Calculated properties

| crystal | space group | system | method | remark | result |
|---|---|---|---|---|---|
| ZrSiO4 | I41/amd | Cd on Si's site | DFT-HSE06 | - | shortest Cd–O bond length, q = +2 2.02 angstrom; off-centre displacement of the Cd atom at charge +2 1.70 angstrom; shortest Cd–O bond length, q = +1 1.98 angstrom; off-centre displacement of the Cd atom at charge +1 1.39 angstrom; shortest Cd–O bond length, q = -2 2.00 angstrom; off-centre displacement of the Cd atom at charge -2 0.02 angstrom |
| tetragonal BaTiO3 | P4mm | Cd on Ba's site | DFT-r2SCAN | the perfect host is probably unstable at 0 K | shortest Cd–O bond length, q = +2 2.29 angstrom; off-centre displacement of the Cd atom at charge +2 0.48 angstrom; shortest Cd–O bond length, q = 0 2.35 angstrom; off-centre displacement of the Cd atom at charge 0 0.55 angstrom |
| ferroelectric LiNbO₃ | - | Cd substituting for Nb (Cd(Nb)) | DD-RSH-CAM | - | shortest Cd–O bond length, q = -3 2.16 angstrom; off-centre displacement of the Cd atom at charge -3 0.02 angstrom; shortest Cd–O bond length, q = -5 2.14 angstrom; off-centre displacement of the Cd atom at charge -5 0.03 angstrom |
| HfZrO₄ | P1̄ | Cd substituting for Hf (Cd(Hf)), atomically ordered alloy | DD-RSH-CAM | this charge state isn't settled | shortest Cd–O bond length, q = +2 2.14 angstrom; off-centre displacement of the Cd atom at charge +2 0.26 angstrom; shortest Cd–O bond length, q = +1 2.21 angstrom; off-centre displacement of the Cd atom at charge +1 0.30 angstrom; shortest Cd–O bond length, q = 0 2.14 angstrom; off-centre displacement of the Cd atom at charge 0 0.13 angstrom |
| tetragonal PbTiO₃ | P4mm | Cd substituting for Ti (Cd(Ti)) | DD-RSH-CAM | - | shortest Cd–O bond length, q = 0 2.14 angstrom; off-centre displacement of the Cd atom at charge 0 0.15 angstrom; shortest Cd–O bond length, q = -2 2.13 angstrom; off-centre displacement of the Cd atom at charge -2 0.19 angstrom |